First-principles data

Task: estimate the DFT (r2SCAN) result for an N dangling bond (backed by two Si) near the interface of Si$_{3}$N$_{4}$ on the polar faces of GaN (2.4 Å into the amorphous Si3N4 from interface 2, the N face, (000-1), of GaN against Si3N4, total charge 0, reaction: N-H + H′2 → N-H′ + HH′) (remark: one path at one site in one model; an end point may not be fully relaxed; more than one step, with one saddle converged; not checked against measurements).
Answer: transition-state energy E$_{TS}$ referenced to the isolated neutral passivated dangling bond and H$_{2}$(g) 1.51 eV

Q: What does r2SCAN+rVV10 give for an O dangling bond (one Hf back-bond) near the a-HfO$_{2}$/1L-WSe$_{2}$ interface (1.2 Å into the amorphous HfO2 from interface 1, total charge 0, reaction: O-H + H′2 → O-H′ + HH′) (remark: one path at one site in one model; more than one step, with one saddle converged; not checked against measurements)?
A: The transition-state energy E$_{TS}$ referenced to the isolated neutral passivated dangling bond and H$_{2}$(g) is 0.61 eV.

Task: estimate the RPBE result for Si dangling bond with two Si and one O back bonds near the interface of Si(001) with a HfO$_{2}$/SiO$_{2}$ stack (0.6 Å into the Si from interface 1, the upper (001) face of Si against SiO2, total charge 0, reaction: Si-H + H′2 → Si-H′ + HH′) (remark: one path at one site in one model; more than one step, with one saddle converged; the same calculation in HSE06 missed its lab check).
Answer: transition-state energy E$_{TS}$ referenced to the isolated neutral passivated dangling bond and H$_{2}$(g) 2.55 eV

Task: estimate the HISS result for an N dangling bond (backed by two Ga and one Al) near the interface of Si3N4 on the polar faces of Al0.25Ga0.75N (1.0 Å into the Al0.25Ga0.75N from interface 2, the N face, (000-1), of Al0.25Ga0.75N against Si3N4, total charge 0, reaction: N-H + H′2 → N-H′ + HH′) (remark: one path at one site in one model; an end point may not be fully relaxed; more than one step, with one saddle converged; not checked against measurements).
Answer: transition-state energy E$_{TS}$ referenced to the isolated neutral passivated dangling bond and H$_{2}$(g) 2.49 eV

Task: estimate the HISS result for an O dangling bond (backed by one Si) near the interface of SiO2 on Si0.75Ge0.25(001) strained to Si (5.3 Å into the amorphous SiO2 from interface 1, total charge 0, reaction: O-H + H′2 → O-H′ + HH′) (remark: one path at one site in one model; the same calculation in HSE06 missed its lab check).
Answer: transition-state energy E$_{TS}$ referenced to the isolated neutral passivated dangling bond and H$_{2}$(g) 3.15 eV